Simulation summary

1. Ag<sub>5</sub>HgSbO<sub>6</sub> (space group No. 163): r²SCAN+rVV10, for the best-conducting or the mean polarisation photon energy at which the imaginary part of the interband dielectric function reaches 1 (highest-conductivity polarization or polarization average) 1.12 eV
2. TiCuSiAs (space group P4/nmm): phonons alone in r²SCAN, at 300 K electron mean free path λ at 300 K (r2SCAN) 11.4 nm
3. TlCuZrS<sub>3</sub> (thallium copper zirconium sulfide) (space group No. 63): DFT (r2SCAN) (remark: without LO-TO splitting) ω<sub>max</sub>(Γ) 341 cm-1
4. Zn<sub>2</sub>SbBF<sub>4</sub> (space group No. 19): r²SCAN+rVV10 with independent particles and HSE06's gap electronic contribution to the relative permittivity at the independent-particle level 4.18, constringence 11.5, polarization anisotropy of the absorption onset 0.07 eV, linear absorption coefficient at a wavelength of 589 nm 0.00 per μm
5. Li3Sn (space group Fm-3m), wavelength: 555, thickness: 10: PBEsol, for the best-conducting or the mean polarisation energy of the first plasmon for the polarisation of highest conductivity or averaged over polarisations 1.99 eV
6. Bi<sub>3</sub>O<sub>2</sub>SBr<sub>3</sub> (space group No. 99): r²SCAN+rVV10 electron effective mass for density of states calculations 0.44 m_0, m*<sub>e</sub> along the lightest axis 0.26 m_0, largest principal value of the conduction-band effective mass tensor 1.73 m_0, energy separation to the next conduction band at the CBM 0.68 eV, density of states effective mass of holes m<sub>dh</sub> 0.94 m_0, m<sub>h</sub>* along the lightest direction 0.14 m_0
7. Mg<sub>3</sub>Hg<sub>2</sub>Ga intermetallic (space group No. 51): DFT (r2SCAN) calculated E<sub>gap</sub> 0.00 eV
8. Li<sub>2</sub>LaAl<sub>4</sub> intermetallic (space group No. 166): DFT (r2SCAN) resistivity ρ at 300 K 31.5 μΩ-cm
9. Ir<sub>2</sub>PtBe intermetallic (space group No. 99): time-dependent r²SCAN main EELS peak energy (TDDFT) 30.8 eV
10. BaSbSe<sub>2</sub>I (space group No. 19): DD-r²SCANH with spin-orbit coupling calculated E<sub>gap</sub> 2.20 eV
11. LiSr2CuH6 (space group Pm-3m): DFT (r2SCAN) calculated density 3.89 g/cm³, energy above the lowest-energy combination of other phases 26 meV atom⁻¹, cohesive energy (E<sub>coh</sub>) 2.79 eV per atom
12. YbNiPF (space group No. 129): DFT (r2SCAN) calculated E<sub>gap</sub> 0.00 eV
13. LuTe (lutetium monotelluride) (space group No. 194): r²SCAN+rVV10 flat-surface absorptance averaged over the solar spectrum 44 %, plasmonic figure of merit −ε′/ε″ at 532 nm 0.34, spectral reflectance at 532 nm 39 %, visible light transmission (VLT) at 10 nm film thickness 57 %
14. WMnP2 (space group P63/mmc): DFT (r2SCAN) stabilisation energy of non-collinear magnetic order with respect to the lowest-energy collinear order 0.0 meV per magnetic atom, energy lowering due to spin noncollinearity with the structure frozen 0.0 meV per magnetic atom, E(lowest coplanar or collinear) − E(noncoplanar) 0.0 meV per magnetic atom, E(trial's own order) − E(lowest order found, collinear or not) 0.0 meV per magnetic atom, net magnetization per magnetic atom after relaxation of the spin directions 0.00 Bohr magnetons, net magnetization μ₀M with unconstrained spin directions 0.00 T
15. NaCl-type barium selenide: r²SCAN+rVV10 hole effective mass in the heaviest direction 0.78 m_0, VB1–VB2 splitting at the VBM 0.00 eV, minimum CB to CB+1 separation ΔE<sub>min</sub> around the CBM 3.38 eV, closest approach in energy of the top valence band to the next lower band around the VBM 0.00 eV, energy of the lowest opposite-spin conduction state above the conduction band minimum 0.00 eV, abs(E<sub>v</sub>↑ − E<sub>v</sub>↓) 0.00 eV
16. K<sub>2</sub>Zn(SeO<sub>3</sub>)<sub>2</sub> (space group No. 166): r²SCAN, of the electrons alone linear birefringence 0.198, index of refraction 1.763
17. CaIn<sub>4</sub>I<sub>4</sub>Br<sub>2</sub> (space group No. 128): r²SCAN+rVV10 calculated density 5.07 g/cm³, cohesive energy (E<sub>coh</sub>) 2.93 eV per atom
18. ZrTi<sub>2</sub>O<sub>6</sub> (zirconium titanium oxide) (space group No. 162): r²SCAN+rVV10 ΔH<sub>f</sub> -3.48 eV per atom
19. Sr2PbO4-type cadmium stannate: DFT (r2SCAN) calculated density 7.62 g/cm³, energy above the lowest-energy combination of other phases -16 meV atom⁻¹, cohesive energy (E<sub>coh</sub>) 3.94 eV per atom
20. tetragonal germanium arsenide: DFT (r2SCAN) calculated density 6.01 g/cm³, energy above the lowest-energy combination of other phases 149 meV atom⁻¹, cohesive energy (E<sub>coh</sub>) 3.29 eV per atom, DOS(E<sub>F</sub>) 0.24 per eV per atom [experiment: density 6.1 g/cm³ (tetragonal high-pressure phase (distorted NaCl), quenched, X-ray density)]
21. ScMo<sub>4</sub>GaSi<sub>2</sub> (scandium molybdenum gallium silicide) (space group No. 12): a learned potential, which relaxed it where DFT didn't MLIP-optimized volume 15.20 Å3/atom, energy of formation from structural optimisation using only a machine-learning force field -0.333 eV per atom, energy above hull after MLIP-only relaxation 150 meV atom⁻¹
22. Ba<sub>3</sub>PtN (barium platinum nitride) (space group No. 63): DFT (r2SCAN) calculated E<sub>gap</sub> 0.00 eV
23. Li3AuSe2 (space group R-3c): DFT (r2SCAN) optical permittivity ε<sub>opt</sub> 5.90
24. Rh2AgSn (space group Fm-3m): DFT (r2SCAN) average volume per atom 15.9 Å3/atom